Relaxed structures from a DFT study of AlMe2(OiPr) adsorbed on hydroxylated monoclinic HfO2(001), with 7.6 bridging OH per nm²

They can include metastable forms and reference structures, such as a clean host or a free molecule. Learned potentials proposed many of the starting structures, and made any amorphous part.

A slab (AlC5H29Hf32O73), relaxed in r2SCAN+rVV10 with the first 36 atoms held:
140
Lattice="10.179 0 0 0 10.3684 0 0 0 35" pbc="T T F"
H 3.292 1.962 5
H 8.381 1.962 5.001
H 3.289 7.146 5
H 8.379 7.145 5
O 3.831 1.323 5.473
O 8.92 1.323 5.473
O 3.829 6.508 5.472
O 8.919 6.507 5.472
H 0.565 0.193 5.641
H 5.654 0.192 5.641
H 0.564 5.377 5.64
H 5.653 5.374 5.643
O 4.339 3.885 5.775
O 9.429 3.885 5.775
O 4.34 9.069 5.774
O 9.429 9.069 5.774
O 1.188 0.791 6.1
O 6.277 0.791 6.099
O 1.187 5.975 6.099
O 6.276 5.973 6.1
Hf 2.993 4.966 6.691
Hf 8.083 4.966 6.691
Hf 2.994 10.15 6.691
Hf 8.083 10.15 6.691
Hf 5.069 2.405 6.925
Hf 10.159 2.406 6.925
Hf 5.069 7.59 6.924
Hf 10.158 7.59 6.924
O 1.733 3.438 7.218
O 6.823 3.437 7.218
O 1.733 8.621 7.218
O 6.823 8.621 7.218
O 3.591 1.225 8.029
O 8.681 1.225 8.029
O 3.591 6.409 8.028
O 8.681 6.409 8.028
O 4.04 3.888 8.309
O 9.121 3.889 8.315
O 4.035 9.07 8.307
O 9.123 9.07 8.307
O 5.902 1.645 8.834
O 0.812 1.652 8.841
O 0.806 6.838 8.844
O 5.907 6.827 8.838
Hf 2.465 2.775 9.199
Hf 7.548 2.777 9.205
Hf 2.464 7.953 9.197
Hf 7.557 7.953 9.204
Hf 4.696 0.216 9.649
Hf 9.789 0.215 9.65
Hf 4.713 5.396 9.66
Hf 9.786 5.402 9.661
O 1.309 4.282 9.919
O 1.303 9.45 9.931
O 6.386 9.439 9.937
O 6.399 4.265 9.961
O 3.128 1.325 10.593
O 8.216 1.329 10.591
O 3.136 6.51 10.597
O 8.208 6.51 10.629
O 3.63 3.835 10.863
O 8.714 3.846 10.884
O 3.618 9.02 10.868
O 8.712 9.012 10.863
O 0.341 0.876 11.537
O 5.454 0.898 11.518
O 0.349 6.066 11.547
O 5.453 6.079 11.553
Hf 2.056 4.94 11.806
Hf 2.045 10.126 11.809
Hf 7.153 10.138 11.794
Hf 7.164 4.956 11.858
Hf 4.294 2.392 12.256
Hf 9.383 2.413 12.265
Hf 4.263 7.572 12.261
Hf 9.369 7.571 12.291
O 0.915 3.435 12.542
O 5.985 3.477 12.603
O 0.856 8.674 12.607
O 5.931 8.701 12.62
O 2.719 1.266 13.156
O 7.806 1.29 13.155
O 2.69 6.455 13.163
O 7.778 6.478 13.266
O 3.192 3.937 13.415
O 3.159 9.12 13.431
O 8.252 9.148 13.398
O 8.309 3.981 13.474
O 5.001 1.733 14.242
O 10.089 1.769 14.252
O 4.965 6.946 14.255
O 10.063 6.974 14.273
Hf 1.697 2.729 14.493
Hf 6.78 2.725 14.507
Hf 1.66 7.955 14.546
Hf 6.72 7.972 14.486
Hf 3.749 0.196 14.781
Hf 8.847 0.211 14.755
Hf 3.727 5.387 14.772
Hf 8.88 5.422 14.93
O 0.558 4.435 15.103
O 5.527 4.351 15.28
O 0.519 9.632 15.296
O 5.569 9.587 15.348
H 1.145 5.058 15.584
H 6.223 10.273 15.648
O 7.42 1.188 15.687
O 2.402 1.277 15.707
H 6.143 5.021 15.652
O 2.383 6.474 15.709
H 1.14 10.268 15.715
O 7.22 6.427 15.82
O 8.092 8.916 15.825
O 8.026 3.733 15.897
O 2.887 3.837 15.981
O 2.931 9.018 15.994
H 3.438 3.199 16.442
H 3.47 8.364 16.445
H 7.981 3.568 16.84
H 7.993 8.837 16.782
O 9.309 5.867 17.064
H 10.167 3.329 17.443
H 1.128 5.538 17.412
Al 7.633 6.379 17.59
C 0.185 5.423 17.951
H 6.468 4.013 18.124
C 10.173 3.965 18.33
H 6.602 8.674 18.348
C 6.553 5.023 18.537
H 5.522 5.399 18.599
C 7.496 8.087 18.595
H 8.348 8.778 18.594
H 9.238 3.825 18.88
H 0.355 7.369 18.87
H 0.815 3.636 18.971
C 0.233 6.327 19.167
H 6.88 4.912 19.577
H 7.369 7.804 19.646
H 1.075 6.048 19.802
H 9.5 6.238 19.767

A slab (AlC5H29Hf32O73), relaxed in r2SCAN+rVV10 with the first 36 atoms held:
140
Lattice="10.179 0 0 0 10.3684 0 0 0 35" pbc="T T F"
H 3.292 1.962 5
H 8.381 1.962 5.001
H 3.289 7.146 5
H 8.379 7.145 5
O 3.831 1.323 5.473
O 8.92 1.323 5.473
O 3.829 6.508 5.472
O 8.919 6.507 5.472
H 0.565 0.193 5.641
H 5.654 0.192 5.641
H 0.564 5.377 5.64
H 5.653 5.374 5.643
O 4.339 3.885 5.775
O 9.429 3.885 5.775
O 4.34 9.069 5.774
O 9.429 9.069 5.774
O 1.188 0.791 6.1
O 6.277 0.791 6.099
O 1.187 5.975 6.099
O 6.276 5.973 6.1
Hf 2.993 4.966 6.691
Hf 8.083 4.966 6.691
Hf 2.994 10.15 6.691
Hf 8.083 10.15 6.691
Hf 5.069 2.405 6.925
Hf 10.159 2.406 6.925
Hf 5.069 7.59 6.924
Hf 10.158 7.59 6.924
O 1.733 3.438 7.218
O 6.823 3.437 7.218
O 1.733 8.621 7.218
O 6.823 8.621 7.218
O 3.591 1.225 8.029
O 8.681 1.225 8.029
O 3.591 6.409 8.028
O 8.681 6.409 8.028
O 4.032 3.889 8.316
O 9.13 3.888 8.309
O 4.034 9.07 8.306
O 9.124 9.07 8.307
O 0.813 1.646 8.834
O 5.901 1.651 8.84
O 0.818 6.827 8.838
O 5.895 6.838 8.843
Hf 2.458 2.777 9.205
Hf 7.554 2.775 9.199
Hf 2.467 7.953 9.204
Hf 7.554 7.953 9.197
Hf 9.785 0.216 9.649
Hf 4.699 0.215 9.65
Hf 4.697 5.402 9.66
Hf 9.802 5.396 9.66
O 6.398 4.281 9.919
O 1.296 9.44 9.937
O 6.393 9.45 9.931
O 1.309 4.266 9.961
O 3.126 1.329 10.591
O 8.218 1.326 10.593
O 3.119 6.511 10.629
O 8.226 6.51 10.597
O 3.624 3.846 10.884
O 8.72 3.835 10.863
O 3.622 9.012 10.862
O 8.707 9.02 10.868
O 0.365 0.898 11.518
O 5.431 0.878 11.536
O 5.439 6.067 11.547
O 0.364 6.08 11.553
Hf 7.145 4.94 11.806
Hf 2.063 10.139 11.794
Hf 7.135 10.127 11.809
Hf 2.075 4.957 11.859
Hf 4.294 2.413 12.266
Hf 9.384 2.393 12.257
Hf 4.28 7.572 12.291
Hf 9.352 7.572 12.261
O 6.004 3.437 12.544
O 0.896 3.478 12.605
O 0.841 8.702 12.619
O 5.946 8.675 12.607
O 2.717 1.29 13.156
O 7.809 1.267 13.156
O 7.779 6.455 13.163
O 2.689 6.479 13.266
O 8.28 3.937 13.416
O 3.163 9.149 13.398
O 8.248 9.121 13.431
O 3.22 3.982 13.476
O 10.091 1.734 14.242
O 5 1.768 14.252
O 10.054 6.947 14.254
O 4.975 6.974 14.272
Hf 1.691 2.727 14.508
Hf 6.786 2.73 14.495
Hf 1.63 7.973 14.485
Hf 6.75 7.955 14.546
Hf 3.757 0.211 14.755
Hf 8.839 0.198 14.781
Hf 8.816 5.388 14.772
Hf 3.79 5.424 14.931
O 5.646 4.434 15.109
O 0.437 4.351 15.282
O 0.479 9.588 15.347
O 5.608 9.632 15.297
H 6.233 5.056 15.589
H 1.133 10.274 15.647
O 2.331 1.188 15.688
O 7.492 1.278 15.707
H 1.053 5.024 15.65
O 7.474 6.476 15.709
H 6.229 10.267 15.716
O 2.125 6.425 15.818
O 3.003 8.915 15.825
O 2.939 3.734 15.899
O 7.976 3.838 15.982
O 8.02 9.019 15.994
H 8.527 3.201 16.443
H 8.559 8.365 16.445
H 2.889 3.575 16.843
H 2.897 8.841 16.782
O 4.216 5.883 17.061
H 6.218 5.566 17.401
H 5.081 3.36 17.493
Al 2.537 6.381 17.588
C 5.279 5.464 17.95
H 1.405 3.997 18.138
H 1.475 8.665 18.328
C 5.093 4.016 18.365
C 1.468 5.015 18.535
H 0.43 5.375 18.579
C 2.371 8.089 18.59
H 3.215 8.789 18.597
H 5.457 7.434 18.811
H 4.16 3.888 18.924
H 5.917 3.703 19.008
C 5.337 6.401 19.14
H 1.784 4.926 19.58
H 2.233 7.808 19.641
H 4.43 6.331 19.749
H 6.185 6.141 19.776

A slab (AlC5H29Hf32O73), relaxed in r2SCAN+rVV10 with the first 36 atoms held:
140
Lattice="10.179 0 0 0 10.3684 0 0 0 35" pbc="T T F"
H 3.292 1.962 5
H 8.381 1.962 5.001
H 3.289 7.146 5
H 8.379 7.145 5
O 3.831 1.323 5.473
O 8.92 1.323 5.473
O 3.829 6.508 5.472
O 8.919 6.507 5.472
H 0.565 0.193 5.641
H 5.654 0.192 5.641
H 0.564 5.377 5.64
H 5.653 5.374 5.643
O 4.339 3.885 5.775
O 9.429 3.885 5.775
O 4.34 9.069 5.774
O 9.429 9.069 5.774
O 1.188 0.791 6.1
O 6.277 0.791 6.099
O 1.187 5.975 6.099
O 6.276 5.973 6.1
Hf 2.993 4.966 6.691
Hf 8.083 4.966 6.691
Hf 2.994 10.15 6.691
Hf 8.083 10.15 6.691
Hf 5.069 2.405 6.925
Hf 10.159 2.406 6.925
Hf 5.069 7.59 6.924
Hf 10.158 7.59 6.924
O 1.733 3.438 7.218
O 6.823 3.437 7.218
O 1.733 8.621 7.218
O 6.823 8.621 7.218
O 3.591 1.225 8.029
O 8.681 1.225 8.029
O 3.591 6.409 8.028
O 8.681 6.409 8.028
O 4.032 3.889 8.315
O 9.13 3.888 8.309
O 4.034 9.07 8.306
O 9.124 9.07 8.307
O 0.813 1.646 8.834
O 5.901 1.651 8.84
O 0.817 6.827 8.838
O 5.895 6.838 8.844
Hf 2.458 2.777 9.205
Hf 7.554 2.775 9.198
Hf 2.467 7.953 9.203
Hf 7.554 7.953 9.197
Hf 9.785 0.216 9.649
Hf 4.699 0.215 9.65
Hf 4.697 5.402 9.66
Hf 9.802 5.396 9.66
O 6.398 4.282 9.919
O 1.296 9.439 9.937
O 6.393 9.45 9.931
O 1.309 4.266 9.961
O 3.126 1.329 10.591
O 8.218 1.325 10.593
O 3.119 6.51 10.629
O 8.225 6.51 10.597
O 3.624 3.846 10.884
O 8.72 3.835 10.863
O 3.622 9.012 10.862
O 8.708 9.02 10.868
O 0.365 0.898 11.518
O 5.431 0.877 11.537
O 5.439 6.066 11.547
O 0.363 6.079 11.553
Hf 7.146 4.94 11.806
Hf 2.063 10.139 11.794
Hf 7.135 10.126 11.809
Hf 2.075 4.956 11.858
Hf 4.294 2.413 12.265
Hf 9.384 2.393 12.256
Hf 4.279 7.571 12.291
Hf 9.352 7.572 12.261
O 6.005 3.436 12.542
O 0.896 3.477 12.604
O 0.841 8.701 12.62
O 5.946 8.675 12.607
O 2.716 1.29 13.155
O 7.809 1.266 13.156
O 7.779 6.455 13.163
O 2.689 6.478 13.266
O 8.281 3.937 13.415
O 3.163 9.148 13.398
O 8.248 9.12 13.431
O 3.22 3.981 13.474
O 10.09 1.733 14.242
O 5 1.769 14.252
O 10.055 6.947 14.255
O 4.974 6.974 14.273
Hf 1.69 2.726 14.507
Hf 6.787 2.729 14.493
Hf 1.63 7.972 14.486
Hf 6.75 7.955 14.546
Hf 3.757 0.211 14.755
Hf 8.839 0.197 14.781
Hf 8.816 5.388 14.772
Hf 3.79 5.423 14.93
O 5.647 4.435 15.103
O 0.437 4.351 15.281
O 0.479 9.588 15.348
O 5.608 9.632 15.297
H 6.234 5.058 15.584
H 1.133 10.274 15.647
O 2.331 1.188 15.687
O 7.492 1.277 15.706
H 1.053 5.021 15.652
O 7.472 6.475 15.709
H 6.23 10.268 15.715
O 2.13 6.427 15.82
O 3.002 8.916 15.825
O 2.937 3.734 15.897
O 7.976 3.837 15.981
O 8.02 9.018 15.994
H 8.526 3.2 16.443
H 8.559 8.364 16.444
H 2.89 3.569 16.84
H 2.901 8.838 16.782
O 4.219 5.87 17.064
H 5.078 3.333 17.447
H 6.217 5.541 17.411
Al 2.543 6.38 17.59
C 5.274 5.427 17.95
H 1.377 4.013 18.124
C 5.083 3.97 18.332
H 1.509 8.675 18.345
C 1.462 5.023 18.535
H 0.431 5.4 18.596
C 2.401 8.087 18.595
H 3.254 8.777 18.596
H 4.147 3.831 18.882
H 5.45 7.375 18.865
H 5.904 3.643 18.974
C 5.324 6.334 19.165
H 1.787 4.915 19.576
H 2.271 7.805 19.646
H 6.165 6.054 19.801
H 4.411 6.25 19.763

A slab (AlC5H29Hf32O73), relaxed in r2SCAN+rVV10 with the first 36 atoms held:
140
Lattice="10.179 0 0 0 10.3684 0 0 0 35" pbc="T T F"
H 3.292 1.962 5
H 8.381 1.962 5.001
H 3.289 7.146 5
H 8.379 7.145 5
O 3.831 1.323 5.473
O 8.92 1.323 5.473
O 3.829 6.508 5.472
O 8.919 6.507 5.472
H 0.565 0.193 5.641
H 5.654 0.192 5.641
H 0.564 5.377 5.64
H 5.653 5.374 5.643
O 4.339 3.885 5.775
O 9.429 3.885 5.775
O 4.34 9.069 5.774
O 9.429 9.069 5.774
O 1.188 0.791 6.1
O 6.277 0.791 6.099
O 1.187 5.975 6.099
O 6.276 5.973 6.1
Hf 2.993 4.966 6.691
Hf 8.083 4.966 6.691
Hf 2.994 10.15 6.691
Hf 8.083 10.15 6.691
Hf 5.069 2.405 6.925
Hf 10.159 2.406 6.925
Hf 5.069 7.59 6.924
Hf 10.158 7.59 6.924
O 1.733 3.438 7.218
O 6.823 3.437 7.218
O 1.733 8.621 7.218
O 6.823 8.621 7.218
O 3.591 1.225 8.029
O 8.681 1.225 8.029
O 3.591 6.409 8.028
O 8.681 6.409 8.028
O 4.035 3.886 8.31
O 9.122 3.885 8.312
O 4.034 9.071 8.312
O 9.124 9.074 8.31
O 0.812 1.648 8.841
O 5.908 1.637 8.831
O 0.813 6.831 8.837
O 5.908 6.823 8.827
Hf 2.465 2.771 9.201
Hf 7.552 2.769 9.204
Hf 2.462 7.959 9.204
Hf 7.553 7.956 9.199
Hf 4.697 0.217 9.657
Hf 9.789 0.218 9.66
Hf 4.7 5.404 9.651
Hf 9.791 5.398 9.651
O 1.302 4.258 9.941
O 6.385 4.253 9.949
O 1.301 9.454 9.942
O 6.38 9.434 9.957
O 3.129 1.328 10.6
O 8.214 1.328 10.613
O 3.131 6.511 10.595
O 8.221 6.508 10.588
O 3.628 3.837 10.876
O 8.712 3.837 10.88
O 3.622 9.028 10.88
O 8.709 9.021 10.865
O 5.458 0.916 11.525
O 0.36 6.073 11.528
O 5.463 6.103 11.515
O 0.351 0.895 11.553
Hf 2.056 4.944 11.815
Hf 7.148 4.955 11.813
Hf 2.058 10.133 11.827
Hf 7.145 10.139 11.817
Hf 4.282 2.394 12.274
Hf 9.375 2.405 12.291
Hf 4.287 7.578 12.276
Hf 9.387 7.581 12.255
O 0.859 3.502 12.622
O 5.949 3.509 12.636
O 0.882 8.666 12.594
O 5.936 8.728 12.651
O 2.72 1.279 13.176
O 7.778 1.283 13.221
O 2.701 6.463 13.162
O 7.809 6.474 13.153
O 3.168 3.942 13.431
O 8.252 3.962 13.441
O 8.291 9.133 13.409
O 3.175 9.13 13.453
O 5.004 6.909 14.211
O 5.021 1.734 14.275
O 10.062 1.792 14.286
O 10.081 6.951 14.264
Hf 6.744 2.8 14.535
Hf 1.672 7.947 14.541
Hf 6.765 7.949 14.524
Hf 1.678 2.762 14.551
Hf 3.751 0.197 14.816
Hf 8.847 0.184 14.768
Hf 3.743 5.4 14.777
Hf 8.822 5.424 14.792
O 0.508 9.648 15.22
O 0.472 4.402 15.341
O 5.594 4.435 15.284
O 5.475 9.436 15.397
H 6.219 5.114 15.649
O 2.365 1.271 15.704
O 7.384 6.418 15.681
O 2.414 6.492 15.714
H 1.122 10.286 15.652
O 7.511 1.31 15.819
H 1.093 4.999 15.805
O 8.064 8.991 15.892
O 2.932 3.841 15.971
O 8.03 3.842 15.99
O 2.845 9.046 16.024
H 5.803 9.641 16.317
H 8.683 3.254 16.381
H 3.384 8.385 16.467
H 3.43 3.279 16.575
H 7.65 9.186 16.771
H 4.527 1.866 17.291
Al 7.043 1.312 17.59
H 5.407 3.38 17.608
O 6.586 9.944 17.75
C 5.36 2.316 17.85
H 5.015 7.806 18.021
H 9.548 1.205 18.267
H 4.117 9.276 18.484
C 8.657 1.733 18.633
H 8.906 2.8 18.645
H 7.472 7.586 18.634
C 4.902 8.581 18.789
H 5.067 2.243 18.904
C 6.223 9.304 18.977
C 7.339 8.362 19.393
H 8.278 8.907 19.501
H 8.55 1.441 19.683
H 4.587 8.091 19.712
H 6.095 10.077 19.75
H 7.108 7.877 20.344
